When a complex of the Si vacancy and P incorporated on the Si sublattice in 4H-CSi [P6<sub>3</sub>mc, #186] (hk configuration on Si sites, total magnetic moment 2 μ_B for q = -1 and 1 μ_B for q = -2) is calculated with DD-r²SCAN (remark: such values missed their lab check), the relaxation energy (charge -1, from the geometry of charge -2) is 0.35 eV, the Huang Rhys factor (charge -1, from the geometry of charge -2) is 4.8, the effective phonon energy (charge -1, along the -1/-2 configuration coordinate) is 66 meV, the relaxation energy (charge -2, from the geometry of charge -1) is 0.36 eV, the Huang Rhys factor (charge -2, from the geometry of charge -1) is 4.6 and the effective phonon energy (charge -2, along the -1/-2 configuration coordinate) is 70 meV. When a complex of the N vacancy and B incorporated on the Si sublattice in beta-N<sub>4</sub>Si<sub>3</sub> (3-fold Si-coordinated N site, mean distance 1.73 Å, total magnetic moment 0 μB for q = 0 and 1 μB for q = -1) is calculated with HSE06 (remark: one charge is never the lowest (negative U); such values missed their lab check), the relaxation energy (charge 0, from the geometry of charge -1) is 0.87 eV, the Huang Rhys factor (charge 0, from the geometry of charge -1) is 17, the effective phonon energy (charge 0, along the 0/-1 configuration coordinate) is 43 meV, the relaxation energy (charge -1, from the geometry of charge 0) is 0.78 eV, the Huang Rhys factor (charge -1, from the geometry of charge 0) is 16 and the effective phonon energy (charge -1, along the 0/-1 configuration coordinate) is 41 meV. When Hg incorporated on the Al sublattice in sapphire (Al<sub>2</sub>O<sub>3</sub>) (spin magnetic moments of 1 and 0 μB in charge states 0 and -1, respectively) is calculated with HSE06 (remark: such values missed their lab check), the relaxation energy (charge 0, from the geometry of charge -1) is 1.09 eV, the Huang Rhys factor (charge 0, from the geometry of charge -1) is 37, the effective phonon energy (charge 0, along the 0/-1 configuration coordinate) is 21 meV, the relaxation energy (charge -1, from the geometry of charge 0) is 1.24 eV, the Huang Rhys factor (charge -1, from the geometry of charge 0) is 46 and the effective phonon energy (charge -1, along the 0/-1 configuration coordinate) is 20 meV. When a complex of the O vacancy and the O vacancy in hafnium zirconium oxide HfZrO<sub>4</sub> [Pc, #7] (Hf2Zr1-coordinated O site (⟨d⟩ 2.11 Å) and Hf2Zr2-coordinated O site (⟨d⟩ 2.19 Å), net magnetization 1 μB at charge -1, 0 μB at charge -2, charge -1 in a metastable form) is calculated with HSE06 (remark: one charge is never the lowest (negative U); such values missed their lab check), the relaxation energy (charge -1, from the geometry of charge -2) is 0.73 eV, the Huang Rhys factor (charge -1, from the geometry of charge -2) is 27, the effective phonon energy (charge -1, along the -1/-2 configuration coordinate) is 19 meV, the relaxation energy (charge -2, from the geometry of charge -1) is 0.75 eV, the Huang Rhys factor (charge -2, from the geometry of charge -1) is 27 and the effective phonon energy (charge -2, along the -1/-2 configuration coordinate) is 19 meV. We ran HSE06 on C incorporated on the La sublattice in hexagonal La<sub>2</sub>O<sub>3</sub> [P-3m1, #164] (spin magnetic moments of 1 and 0 μB in charge states +2 and +1, respectively) (remark: the same atoms are lower as another defect; from an extrapolated curve; such values missed their lab check) and found that its relaxation energy (charge +2, from the geometry of charge +1) is 1.08 eV and its Huang Rhys factor (charge +2, from the geometry of charge +1) is 40. We ran HISS on Cd incorporated on the Ga sublattice in beta-Ga<sub>2</sub>O<sub>3</sub> (6-fold O-coordinated Ga site, mean distance 2.00 Å, total magnetic moment 1 μB for q = 0 and 0 μB for q = -1) (remark: such values missed their lab check) and found that its relaxation energy (charge 0, from the geometry of charge -1) is 0.99 eV, its Huang Rhys factor (charge 0, from the geometry of charge -1) is 27, its effective phonon energy (charge 0, along the 0/-1 configuration coordinate) is 30 meV, its relaxation energy (charge -1, from the geometry of charge 0) is 1.35 eV, its Huang Rhys factor (charge -1, from the geometry of charge 0) is 32 and its effective phonon energy (charge -1, along the 0/-1 configuration coordinate) is 37 meV. We ran r2SCAN on Cd on Zr's site in monoclinic ZrO2 [P21/c] (net spin 1 μB at charge +1 and 0 μB at charge 0) (remark: the same atoms are lower as another defect; from an extrapolated curve; such values missed their lab check) and found that its relaxation energy (charge +1, from the geometry of charge 0) is 0.64 eV and its Huang Rhys factor (charge +1, from the geometry of charge 0) is 16. When Si incorporated on the Y sublattice in C-type O<sub>3</sub>Y<sub>2</sub> (on Y bonded to 6 O at 2.28 Å on average, magnetization 0 μB per cell at charge -1 and 1 μB per cell at charge -2, not the lowest-energy form at charge -2) is calculated with r2SCAN (remark: it has rearranged away from the named sites; one charge would lose its carrier to a band; from an extrapolated curve; such values missed their lab check), the relaxation energy (charge -2, from the geometry of charge -1) is 1.01 eV and the Huang Rhys factor (charge -2, from the geometry of charge -1) is 28. When a complex of the N vacancy and Al incorporated on the Ga sublattice in gallium nitride GaN (spin magnetic moments of 0 and 1 μB in charge states +3 and +2, respectively) is calculated with r2SCAN (remark: one charge is never the lowest (negative U); the pair isn't bound at some charges; such values missed their lab check), the relaxation energy (charge +3, from the geometry of charge +2) is 0.81 eV, the Huang Rhys factor (charge +3, from the geometry of charge +2) is 35, the effective phonon energy (charge +3, along the +3/+2 configuration coordinate) is 20 meV, the relaxation energy (charge +2, from the geometry of charge +3) is 0.96 eV, the Huang Rhys factor (charge +2, from the geometry of charge +3) is 38 and the effective phonon energy (charge +2, along the +3/+2 configuration coordinate) is 22 meV. We ran HISS on a complex of Ti incorporated on the Hf sublattice and Mg incorporated on the Hf sublattice in monoclinic HfO<sub>2</sub> (overall spin moment 0 μB when the defect charge is 0, 1 μB when it is -1, metastable arrangement when it is -1) (remark: one charge is never the lowest (negative U); such values missed their lab check) and found that its relaxation energy (charge 0, from the geometry of charge -1) is 1.22 eV, its Huang Rhys factor (charge 0, from the geometry of charge -1) is 21, its effective phonon energy (charge 0, along the 0/-1 configuration coordinate) is 52 meV, its relaxation energy (charge -1, from the geometry of charge 0) is 1.28 eV, its Huang Rhys factor (charge -1, from the geometry of charge 0) is 23 and its effective phonon energy (charge -1, along the 0/-1 configuration coordinate) is 50 meV. When As incorporated on the Zn sublattice in zinc oxide ZnO (spin magnetic moments of 1 and 0 μB in charge states +2 and +1, respectively) is calculated with HSE06 (remark: one charge is never the lowest (negative U); such values missed their lab check), the relaxation energy (charge +2, from the geometry of charge +1) is 1.42 eV and the relaxation energy (charge +1, from the geometry of charge +2) is 1.24 eV. When Mn incorporated on the Al sublattice in rhombohedral AlLaO<sub>3</sub> (spin magnetic moments of 3 and 4 μB in charge states +1 and 0, respectively) is calculated with HISS (remark: a lower electronic state was found; such values missed their lab check), the relaxation energy (charge +1, from the geometry of charge 0) is 1.43 eV, the Huang Rhys factor (charge +1, from the geometry of charge 0) is 32, the effective phonon energy (charge +1, along the +1/0 configuration coordinate) is 40 meV, the relaxation energy (charge 0, from the geometry of charge +1) is 1.55 eV, the Huang Rhys factor (charge 0, from the geometry of charge +1) is 36 and the effective phonon energy (charge 0, along the +1/0 configuration coordinate) is 39 meV. We ran HSE06 on a complex of the Si vacancy and Sn incorporated on the Si sublattice in low quartz (O<sub>2</sub>Si) (spin magnetic moments of 0 and 1 μB in charge states -2 and -3, respectively) (remark: the same atoms are lower as another defect; a lower electronic state was found; it has rearranged away from the named sites; one charge is never the lowest (negative U); an unsure charge correction; from an extrapolated curve; such values missed their lab check) and found that its relaxation energy (charge -3, from the geometry of charge -2) is 3.64 eV. We ran DD-r²SCAN on Sb on Si's site next to interstitial Si in diamond cubic Si [Fd-3m] (net spin 1 μB at charge 0 and 0 μB at charge -1) (remark: it has rearranged away from the named sites; such values missed their lab check) and found that its relaxation energy (charge 0, from the geometry of charge -1) is 0.04 eV, its Huang Rhys factor (charge 0, from the geometry of charge -1) is 2.2, its effective phonon energy (charge 0, along the 0/-1 configuration coordinate) is 18 meV, its relaxation energy (charge -1, from the geometry of charge 0) is 0.04 eV, its Huang Rhys factor (charge -1, from the geometry of charge 0) is 2.2 and its effective phonon energy (charge -1, along the 0/-1 configuration coordinate) is 19 meV. We ran HISS on a complex of the N vacancy and Ge incorporated on the Al sublattice in aluminum nitride AlN (overall spin moment 1 μB when the defect charge is -1, 0 μB when it is -2, metastable arrangement when it is -1) (remark: one charge is never the lowest (negative U); such values missed their lab check) and found that its relaxation energy (charge -1, from the geometry of charge -2) is 1.01 eV, its Huang Rhys factor (charge -1, from the geometry of charge -2) is 31, its effective phonon energy (charge -1, along the -1/-2 configuration coordinate) is 28 meV, its relaxation energy (charge -2, from the geometry of charge -1) is 1.14 eV, its Huang Rhys factor (charge -2, from the geometry of charge -1) is 34 and its effective phonon energy (charge -2, along the -1/-2 configuration coordinate) is 29 meV. When a complex of an interstitial H atom and S incorporated on the As sublattice in gallium arsenide GaAs (overall spin moment 0 μB when the defect charge is +2, 1 μB when it is +1, metastable arrangement when it is +2) is calculated with HISS (remark: one charge is never the lowest (negative U); the pair isn't bound at some charges; such values missed their lab check), the relaxation energy (charge +2, from the geometry of charge +1) is 1.00 eV, the Huang Rhys factor (charge +2, from the geometry of charge +1) is 33, the effective phonon energy (charge +2, along the +2/+1 configuration coordinate) is 31 meV, the relaxation energy (charge +1, from the geometry of charge +2) is 0.60 eV, the Huang Rhys factor (charge +1, from the geometry of charge +2) is 23 and the effective phonon energy (charge +1, along the +2/+1 configuration coordinate) is 26 meV. When Ta incorporated on the Cd sublattice in cadmium telluride CdTe (spin magnetic moments of 0 and 1 μB in charge states +3 and +2, respectively) is calculated with r2SCAN (remark: such values missed their lab check), the relaxation energy (charge +3, from the geometry of charge +2) is 0.22 eV, the Huang Rhys factor (charge +3, from the geometry of charge +2) is 18, the effective phonon energy (charge +3, along the +3/+2 configuration coordinate) is 12 meV, the relaxation energy (charge +2, from the geometry of charge +3) is 0.25 eV, the Huang Rhys factor (charge +2, from the geometry of charge +3) is 18 and the effective phonon energy (charge +2, along the +3/+2 configuration coordinate) is 13 meV. When S incorporated on the O sublattice in tetragonal rutile O<sub>2</sub>Sn (overall spin moment 0 μB when the defect charge is +6, 1 μB when it is +5, metastable arrangement when it is +5) is calculated with r2SCAN (remark: it has rearranged away from the named sites; one charge is never the lowest (negative U); the same atoms are lower as another defect; an unsure charge correction; such values missed their lab check), the relaxation energy (charge +6, from the geometry of charge +5) is 2.24 eV, the Huang Rhys factor (charge +6, from the geometry of charge +5) is 40, the effective phonon energy (charge +6, along the +6/+5 configuration coordinate) is 54 meV and the effective phonon energy (charge +5, along the +6/+5 configuration coordinate) is 23 meV. We ran HSE06 on Ni incorporated on the Ti sublattice in anatase O<sub>2</sub>Ti (spin magnetic moments of 1 and 2 μB in charge states -1 and -2, respectively) (remark: a lower electronic state was found; such values missed their lab check) and found that its relaxation energy (charge -1, from the geometry of charge -2) is 1.24 eV, its Huang Rhys factor (charge -1, from the geometry of charge -2) is 21, its effective phonon energy (charge -1, along the -1/-2 configuration coordinate) is 55 meV, its relaxation energy (charge -2, from the geometry of charge -1) is 1.23 eV, its Huang Rhys factor (charge -2, from the geometry of charge -1) is 26 and its effective phonon energy (charge -2, along the -1/-2 configuration coordinate) is 43 meV. When Ge incorporated on the Zn sublattice in zinc selenide ZnSe (spin magnetic moments of 1 and 0 μB in charge states +1 and 0, respectively) is calculated with HSE06 (remark: such values missed their lab check), the relaxation energy (charge +1, from the geometry of charge 0) is 0.41 eV, the Huang Rhys factor (charge +1, from the geometry of charge 0) is 20, the effective phonon energy (charge +1, along the +1/0 configuration coordinate) is 19 meV, the relaxation energy (charge 0, from the geometry of charge +1) is 0.45 eV, the Huang Rhys factor (charge 0, from the geometry of charge +1) is 22 and the effective phonon energy (charge 0, along the +1/0 configuration coordinate) is 19 meV. When Se on C's site in C [Fd-3m] (net spin 0 μB at charge +2 and 1 μB at charge +1) is calculated with r2SCAN (remark: such values missed their lab check), the relaxation energy (charge +2, from the geometry of charge +1) is 0.63 eV, the Huang Rhys factor (charge +2, from the geometry of charge +1) is 13, the effective phonon energy (charge +2, along the +2/+1 configuration coordinate) is 49 meV, the relaxation energy (charge +1, from the geometry of charge +2) is 0.48 eV, the Huang Rhys factor (charge +1, from the geometry of charge +2) is 9.9 and the effective phonon energy (charge +1, along the +2/+1 configuration coordinate) is 48 meV. We ran r2SCAN on a complex of the Zn vacancy and Ga on the Zn site in indium gallium zinc oxide InGaZnO<sub>4</sub> [P2/m, #10] (cation-ordered cell, M = 1 μB at charge +2, M = 0 μB at charge +1) (remark: one charge is never the lowest (negative U); from an extrapolated curve; such values missed their lab check) and found that its relaxation energy (charge +2, from the geometry of charge +1) is 1.00 eV and its Huang Rhys factor (charge +2, from the geometry of charge +1) is 33. We ran HSE06 on As incorporated on the Ge sublattice in rutile GeO<sub>2</sub> (spin magnetic moments of 1 and 0 μB in charge states 0 and -1, respectively) (remark: one charge is never the lowest (negative U); such values missed their lab check) and found that its relaxation energy (charge 0, from the geometry of charge -1) is 1.16 eV, its Huang Rhys factor (charge 0, from the geometry of charge -1) is 18, its effective phonon energy (charge 0, along the 0/-1 configuration coordinate) is 60 meV, its effective phonon energy (charge -1, along the 0/-1 configuration coordinate) is 64 meV and its emission width at 0 K (hole capture at charge -1) is 0.67 eV. When La incorporated on the Ca sublattice in calcium fluoride CaF<sub>2</sub> [Fm-3m, #225] (spin magnetic moments of 0 and 1 μB in charge states -1 and -2, respectively) is calculated with HISS (remark: a lower electronic state was found; such values missed their lab check), the relaxation energy (charge -1, from the geometry of charge -2) is 1.17 eV, the Huang Rhys factor (charge -1, from the geometry of charge -2) is 25, the effective phonon energy (charge -1, along the -1/-2 configuration coordinate) is 39 meV, the relaxation energy (charge -2, from the geometry of charge -1) is 1.15 eV, the Huang Rhys factor (charge -2, from the geometry of charge -1) is 25 and the effective phonon energy (charge -2, along the -1/-2 configuration coordinate) is 39 meV.